Simulation summary

Formula, System, Functional, Remark, Result
"InGaZnO₄ (amorphous, low density, 5.24 g/cm³)", "In atom (neighbours O at 2.05, 2.12, 2.23 and 2.26 Å; nearest metal Ga at 3.11 Å; 2.0 Å from the defect) with the most spin in its sphere at an O vacancy with one H 3.9 Å away (charge 0; as H on metal; the missing O was bonded to 1 In, 2 Ga and 1 Zn; the metals nearest to the vacant site are In at 2.0 Å, Zn at 2.3 Å, Zn at 2.4 Å, In at 2.6 Å and Zn at 3.5 Å)", DFT-r2SCAN, a learned potential made the glass; it may ionize in a larger cell; this form is never the stable one in HSE06, s-orbital spin population in the atom's PAW sphere 0.104 electrons; p component of the local spin magnetization in the PAW sphere 0.059 electrons; net spin of d character in the atom's projector augmented-wave sphere 0.001 electrons
In-Ga-O in the amorphous phase (In:Ga at. ratio 1:5), "O atom (neighbours Ga at 1.89 Å (which has 3 O), Ga at 1.90 Å (4 O), Ga at 1.92 Å (4 O); 2.17 Å from the defect) at an O vacancy holding one H (charge 0; as H on metal; the missing O was bonded to 1 In and 2 Ga; nearest metals Ga at 1.7 Å, In at 1.9 Å, Ga at 2.3 Å, Ga at 3.3 Å and In at 3.4 Å)", HSE06 on r2SCAN geometries, a learned potential made the glass; this form is never the stable one in HSE06, s-orbital spin population in the atom's PAW sphere 0.010 electrons; p component of the local spin magnetization in the PAW sphere 0.044 electrons
Ga-Zn-O in the amorphous phase (Ga:Zn at. ratio 2:1), "Ga atom (neighbours O at 1.83, 1.90, 2.00 and 2.00 Å; nearest metal Ga at 2.83 Å; 2.13 Å from the defect) at an O vacancy (charge +1; the missing O was bonded to 3 Ga; nearest metals Ga at 1.6 Å, Ga at 2.1 Å, Ga at 2.2 Å, Ga at 3.1 Å and Zn at 3.3 Å)", HSE06 on r2SCAN geometries, a learned potential made the glass; this form is never the stable one in HSE06, s-orbital spin population in the atom's PAW sphere 0.015 electrons; p component of the local spin magnetization in the PAW sphere 0.037 electrons; net spin of d character in the atom's projector augmented-wave sphere 0.014 electrons
a-In–Ga–Zn–O with cation ratio In:Ga:Zn = 2:1:2, "In atom (neighbours O at 2.05, 2.08, 2.18 and 2.24 Å; H at 2.23 Å; nearest metal In at 3.13 Å; 1.89 Å from the defect) at an O vacancy with one H 3.6 Å away (charge 0; as H on metal; the missing O was bonded to 1 In, 1 Ga and 1 Zn; the metals nearest to the vacant site are In at 1.9 Å, In at 2.0 Å, In at 2.1 Å, In at 3.3 Å and In at 3.8 Å)", HSE06 on r2SCAN geometries, a learned potential made the glass; this form is never the stable one in HSE06, s-orbital spin population in the atom's PAW sphere 0.029 electrons; p component of the local spin magnetization in the PAW sphere 0.041 electrons; net spin of d character in the atom's projector augmented-wave sphere 0.019 electrons
a-In–Ga–Zn–O with cation ratio In:Ga:Zn = 4:2:3, "Ga atom (neighbours O at 1.85, 1.94, 1.98 and 2.09 Å; H at 1.69 Å; nearest metal Zn at 2.82 Å; 1.69 Å from the defect) at an O vacancy holding one H (charge 0; as H on metal; the missing O was bonded to 2 In and 1 Zn; nearest metals Zn at 1.9 Å, In at 1.9 Å, In at 2.9 Å, In at 2.9 Å and Ga at 3.2 Å)", HSE06 on r2SCAN geometries, a learned potential made the glass; this form is never the stable one in HSE06, s-orbital spin population in the atom's PAW sphere 0.014 electrons; p component of the local spin magnetization in the PAW sphere 0.021 electrons; net spin of d character in the atom's projector augmented-wave sphere 0.007 electrons
amorphous In-Zn oxide (In:Zn = 1:5), "In atom (neighbours O at 2.13, 2.13, 2.15, 2.19 and 2.20 Å; nearest metal Zn at 2.96 Å; 5.37 Å from the defect) at an O vacancy with one H 2.0 Å away (charge 0; as H on metal; the missing O was bonded to 4 Zn; the metals nearest to the vacant site are Zn at 1.9 Å, Zn at 1.9 Å, Zn at 2.3 Å, Zn at 2.4 Å and Zn at 3.4 Å)", HSE06 on r2SCAN geometries, a learned potential made the glass; it may ionize in a larger cell; this form is never the stable one in HSE06, s-orbital spin population in the atom's PAW sphere 0.002 electrons; p component of the local spin magnetization in the PAW sphere 0.001 electrons; net spin of d character in the atom's projector augmented-wave sphere 0.000 electrons
a-In–Ga–Zn–O with cation ratio In:Ga:Zn = 2:3:1, "In atom (neighbours O at 2.09, 2.10, 2.11 and 2.25 Å; nearest metal Ga at 3.24 Å; 2.02 Å from the defect) with the most spin in its sphere at an O vacancy with one H 3.0 Å away (charge 0; as H on metal; the missing O was bonded to 2 In, 1 Ga and 1 Zn; the metals nearest to the vacant site are In at 1.9 Å, In at 2.0 Å, In at 2.6 Å, In at 2.9 Å and In at 3.4 Å)", HSE06 on r2SCAN geometries, a learned potential made the glass; the structure isn't a minimum in HSE06; this form is never the stable one in HSE06, s-orbital spin population in the atom's PAW sphere 0.071 electrons; p component of the local spin magnetization in the PAW sphere 0.036 electrons; net spin of d character in the atom's projector augmented-wave sphere 0.015 electrons
Ga-Zn-O in the amorphous phase (Ga:Zn at. ratio 1:5), "Zn atom (neighbours O at 1.94, 1.95 and 1.97 Å; H at 1.79 Å; nearest metal Zn at 3.04 Å; 1.79 Å from the defect) at an O vacancy holding one H (charge 0; as H on metal; the missing O was bonded to 1 Ga and 3 Zn; nearest metals Zn at 1.6 Å, Ga at 1.9 Å, Zn at 2.3 Å, Zn at 2.3 Å and Ga at 3.2 Å)", LAK on r2SCAN geometries, a learned potential made the glass; it may ionize in a larger cell; this form is never the stable one in HSE06, s-orbital spin population in the atom's PAW sphere 0.007 electrons; p component of the local spin magnetization in the PAW sphere 0.014 electrons; net spin of d character in the atom's projector augmented-wave sphere 0.008 electrons